We ran ωB97M-V/C-PCM//B3LYP-D4 on aqueous-phase rupture of the Ti–N linkage in TiF<sub>3</sub>-NHTi(OH)<sub>3</sub>, a molecular model of surface-oxidised titanium nitride, by HF together with H<sub>3</sub>O⁺ (3 additional explicit water molecules, 1 M preassociated etchant, incoming ligand binds to the metal first) (remark: this method missed its lab check; the change with temperature is unreliable; the metal has fewer neighbors than in many solids, so may react far more easily than its film; the metal may hold too few waters; ωB97M-V's barriers on metals are below measured ones; forms with a further bridge, which can be much lower, were left out) and found that its common logarithm of the transition-state theory (TST) rate per bond per second with 1 molar pre-associated etchant at 80 °C is 7.6.
We ran PBE0-D3(BJ)/SMD//B3LYP-D4 on the aqueous cleavage of the Si-N bond of SiF3-NHSiH3 (a cluster model of silicon nitride) by OH⁻ (no further explicit waters, etchant at 1 mol/L, associative path) (remark: this method missed its lab check; the change with temperature is unreliable; with so few waters the barrier may be far off; ωB97M-V's Si-N barriers are far below those from measured etch rates) and found that its lg(k/s⁻¹) per bond from Eyring theory at 80 °C and c(etchant) = 1 mol/L is -3.0.
When Si–Si oxidation by ClO⁻(aq) in silicon modeled as the SiHF<sub>2</sub>-SiH<sub>3</sub> cluster (reactants plus 3 explicit H2O, etchant conc. 1 M, multistep oxidative route) is calculated with LC-ωPBE-D3(BJ)/SMD//B3LYP-D4 (remark: this method missed its lab check; the change with temperature is unreliable; another path, with a much lower barrier, may be taken instead; a deeper minimum may come first, from which it would be higher; rough, as its top isn't a saddle; only the oxidant's O transfer was searched, and its Cl transfer may be much faster), the lg(k/s⁻¹) per bond from Eyring theory at 80 °C and c(etchant) = 1 mol/L is 5.6.
When the aqueous cleavage of the Si-N bond of SiF3-NHSiH3 (a cluster model of silicon nitride) by water (2 further explicit waters, in pure water, associative path) is calculated with PBE0-D3(BJ)/SMD//B3LYP-D4 (remark: this method missed its lab check; the change with temperature is unreliable; ωB97M-V's Si-N barriers are far below those from measured etch rates), the log10(k<sub>Eyring</sub>/s⁻¹) per bond at 80 °C in pure water is 4.3 and the log10(k<sub>Eyring</sub>/s⁻¹) per bond at 160 °C in pure water is 4.3.
When the aqueous-phase scission of the Si-C linkage by F⁻ in the SiF<sub>3</sub>-CH<sub>3</sub> cluster representing a low-κ organosilicate dielectric (associative pathway, 6 additional explicit waters, etchant concentration 1 mol/L) is calculated with r²SCAN-D4/SMD//B3LYP-D4 (remark: this method missed its lab check; the change with temperature is unreliable), the lg(k/s⁻¹) per bond from Eyring theory at 80 °C and c(etchant) = 1 mol/L is -3.8.
When Si(OH)<sub>3</sub>-OSi(CH<sub>3</sub>)<sub>3</sub> (cluster model of a silylated oxide or low-k film) undergoing Si-O bond cleavage in water by HF with H<sub>3</sub>O⁺ (3 extra explicit H2O, [preassociated etchant] = 1 M, associative mechanism) is calculated with PBE0-D3(BJ)/SMD//B3LYP-D4 (remark: this method missed its lab check; the change with temperature is unreliable), the common logarithm of the transition-state theory (TST) rate per bond per second with 1 molar pre-associated etchant at 80 °C is 1.2.
We ran r²SCAN-D4/SMD//B3LYP-D4 on the aqueous oxidation of the Si-Si bond of SiH(OH)-SiH2 in the ring SiH(OH)(SiH2)5 (a cluster model of amorphous silicon) by peracetic acid (3 further explicit waters, etchant at 1 mol/L, multistep oxidation) (remark: this method missed its lab check; the change with temperature is unreliable) and found that its lg(k/s⁻¹) per bond from Eyring theory at 80 °C and c(etchant) = 1 mol/L is 3.0.
When the oxidative reaction between the HO<sub>2</sub>⁻ ion and the Si–H bond of Si(SiH<sub>3</sub>)<sub>3</sub>–H (a molecular model of silicon) in aqueous medium (reactants plus 4 explicit H2O, etchant conc. 1 M, multistep oxidative route) is calculated with ωB97M-V/C-PCM//B3LYP-D4 (remark: this method missed its lab check; the change with temperature is unreliable; probably too high, as this functional overestimates saddles with a long O-O bond), the lg(k/s⁻¹) per bond from Eyring theory at 80 °C and c(etchant) = 1 mol/L is -2.1.